Calculated properties

Crystal & Symmetry & System & Theory & Result \\
\hline
Sc4Bi2O & I4/mmm & (100) surface, 6.4 Å film & DFT-PBEsol & E$_{vac}$ − E$_{F}$ 3.4 eV \\
intermetallic ScAgZn$_{2}$ & Fm$\bar{3}$m & $\mathrm{v_{Sc}}^{0}$, calculated in a cell of 32 atoms & AM05 & near-Fermi-level density of states (DOS, window half-width ≈ 0.4 eV) 0.440 states/eV per atom \\